Computed values

pristine (0001) facet of Ru, ordered monolayer of the carboxylic acid C7HF5O2 (R-COOH → RCOO* + ½ H2, R = pentafluorophenyl), coverage 2.65 molecules nm⁻², 1 per surface cell
functional: rev-vdW-DF2
average number of bonds to the surface: 2 per molecule
average O–Ru bond length (molecule–surface): 2.08 Å

bare w-ZnO(10-10), ordered monolayer of the phosphonic acid C6H2F5O3P (R-PO(OH)2 → RPO3H* + H*, R = pentafluorophenyl, H* on a surface anion), coverage 2.39 molecules nm⁻², 2 per surface cell
functional: rev-vdW-DF2
remark: protons moved, so the layer isn't quite the equation's product
average number of bonds to the surface: 2 per molecule
average O–Zn bond length (molecule–surface): 1.95 Å

bare AlN(10-10) surface, ordered monolayer of the carboxylic acid C7HF5O2 (R-COOH → RCOO* + H*, R = pentafluorophenyl, H* on a surface anion), coverage 2.59 molecules nm⁻², 2 per surface cell
functional: rev-vdW-DF2
average number of bonds to the surface: 2 per molecule
average O–Al bond length (molecule–surface): 1.89 Å

Al2O3(0001) (α phase, clean surface), ordered monolayer of the thiol C7H8S (R-SH → RS* + H*, R = benzyl, H* on a surface anion), coverage 3.41 molecules nm⁻², 2 per surface cell
functional: rev-vdW-DF2
average number of bonds to the surface: 1.5 per molecule
average S–Al bond length (molecule–surface): 2.24 Å
adsorbate–substrate bond distance r(C–Al): 2.36 Å

clean monoclinic ZrO2(001), ordered monolayer of the phosphonic acid C6H7O3P (R-PO(OH)2 → RPO3H* + H*, R = phenyl, H* on a surface anion), coverage 3.73 molecules nm⁻², 1 per surface cell
functional: rev-vdW-DF2
remark: includes a rearrangement of the surface
average number of bonds to the surface: 3 per molecule
average O–Zr bond length (molecule–surface): 2.33 Å

adsorbate-free rutile-type TiO2(110), ordered monolayer of C6H6O (R-OH → RO* + H*, R = phenyl, H* on a surface anion), coverage 3.49 molecules nm⁻², 2 per surface cell
functional: rev-vdW-DF2
remark: sensitive to the slab's thickness
average number of bonds to the surface: 1 per molecule
average O–Ti bond length (molecule–surface): 1.84 Å

bare Rh(111), ordered monolayer of the thiol C12H10S (R-SH → RS* + ½ H2, R = biphenyl-4-yl), 4.02 molecules per nm², 2 per cell
functional: rev-vdW-DF2
average number of bonds to the surface: 3 per molecule
average S–Rh bond length (molecule–surface): 2.42 Å

bare Cu2O(111), ordered monolayer of the carboxylic acid C5H10O2 (R-COOH → RCOO* + H*, R = butyl, H* on a surface anion), 4.84 molecules per nm², 3 per cell
functional: rev-vdW-DF2
remark: a non-stoichiometric surface may be more stable; not every molecule is bonded to the surface; protons moved, so the layer isn't quite the equation's product; includes a rearrangement of the surface
average number of bonds to the surface: 0.67 per molecule